| Compound | Space group | Theory | Result |
|---|---|---|---|
| Cs3Li2CeBr8 | P-3m1, No. 164 | r2SCAN+U | nearest neighbours (Li–Br) 2.34 Å; nearest neighbours (Ce–Br) 2.89 Å; nearest neighbours (Cs–Br) 3.38 Å |
| C16H8Cl2Cu2N4O2 | P-1, No. 2 | r2SCAN+rVV10 | nearest neighbours (C–H) 1.08 Å; nearest neighbours (C–O) 1.24 Å; nearest neighbours (C–N) 1.35 Å; nearest neighbours (Cu–N) 1.90 Å; nearest neighbours (Cu–Cl) 2.23 Å |
| YZr5 | P-62m, No. 189 | r²SCAN | nearest neighbours (Zr–Zr) 3.19 Å; nearest neighbours (Y–Zr) 3.29 Å |
| CsAmTe4 | P4/nbm, No. 125 | r2SCAN+rVV10 | nearest neighbours (Te–Te) 2.79 Å; nearest neighbours (Am–Te) 3.27 Å; nearest neighbours (Cs–Te) 3.91 Å |
| C19H18FNO | P21, No. 4 | r2SCAN+rVV10 | nearest neighbours (H–N) 1.01 Å; nearest neighbours (C–H) 1.08 Å; nearest neighbours (C–O) 1.23 Å; nearest neighbours (C–C) 1.34 Å; nearest neighbours (C–F) 1.44 Å |
| CaScAgIn | F-43m, No. 216 | r²SCAN | nearest neighbours (Ca–Ag) 3.13 Å; nearest neighbours (Ca–In) 3.13 Å; nearest neighbours (Sc–Ag) 3.13 Å |
| Ti6RhC4 | Cmcm | r²SCAN | nearest neighbours (Ti–C) 2.07 Å; nearest neighbours (Ti–Rh) 2.46 Å |
| C28H18Cl6Cu2N2O16 | P-1, No. 2 | r2SCAN+rVV10 | nearest neighbours (Cu–O) 1.93 Å |
| Nb | P63/mmc, No. 194 | r²SCAN | nearest neighbours (Nb–Nb) 2.67 Å |
| Y4GaSi3 | Pmm2, No. 25 | r²SCAN | nearest neighbours (Si–Si) 2.51 Å; nearest neighbours (Ga–Si) 2.52 Å; nearest neighbours (Y–Ga) 2.98 Å; nearest neighbours (Y–Si) 2.98 Å |
| La2HfPt3Ge4 | P-4m2 | r²SCAN | nearest neighbours (Pt–Ge) 2.51 Å; nearest neighbours (Hf–Ge) 2.69 Å; nearest neighbours (La–Pt) 3.31 Å |
| Ca3Au2Ga9 | Immm | r²SCAN | nearest neighbours (Ga–Ga) 2.53 Å; nearest neighbours (Au–Ga) 2.65 Å; nearest neighbours (Ca–Ga) 3.11 Å |
| PdSO3 | P21/m | r2SCAN+rVV10 | nearest neighbours (S–O) 1.48 Å; nearest neighbours (Pd–O) 2.03 Å |
| Y6CoCl10 | P-1, No. 2 | r2SCAN+rVV10 | nearest neighbours (Y–Co) 2.49 Å; nearest neighbours (Y–Cl) 2.63 Å |
| AgSiF6 | P-1, No. 2 | r²SCAN | nearest neighbours (Si–F) 1.65 Å; nearest neighbours (Ag–F) 2.12 Å |
| Mg6Ni7Al16 | Fm-3m, No. 225 | r²SCAN | nearest neighbours (Ni–Al) 2.44 Å; nearest neighbours (Mg–Al) 2.86 Å |
| Sr3La2PuN6 | C2/m, No. 12 | r²SCAN | nearest neighbours (Pu–N) 2.18 Å; nearest neighbours (La–N) 2.53 Å; nearest neighbours (Sr–N) 2.61 Å |
| Ba2ZnSbS5 | Cmc21, No. 36 | r2SCAN+rVV10 | nearest neighbours (Zn–S) 2.26 Å; nearest neighbours (Sb–S) 2.50 Å; nearest neighbours (Ba–S) 3.06 Å |
| CsFePO4·6H2O | P1 | r2SCAN+U | nearest neighbours (H–O) 0.99 Å; nearest neighbours (P–O) 1.55 Å; nearest neighbours (Fe–O) 2.12 Å; nearest neighbours (Cs–O) 3.22 Å |
| SrMgPdSn2 | P4/nmm | r²SCAN | nearest neighbours (Pd–Sn) 2.66 Å; nearest neighbours (Mg–Sn) 2.94 Å; nearest neighbours (Sr–Sn) 3.54 Å |
| Ta2MoCo | Fm-3m | r²SCAN | nearest neighbours (Ta–Co) 2.73 Å; nearest neighbours (Ta–Mo) 2.73 Å |
| PbSn(AsO4)2 | C2/m, No. 12 | r²SCAN | nearest neighbours (As–O) 1.65 Å; nearest neighbours (Sn–O) 2.01 Å; nearest neighbours (Pb–O) 2.56 Å |
| CaSn2 | R-3m, No. 166 | r²SCAN | nearest neighbours (Sn–Sn) 2.91 Å; nearest neighbours (Ca–Sn) 3.30 Å |
| NaPb3 | Pm-3m | r²SCAN | nearest neighbours (Na–Pb) 3.46 Å |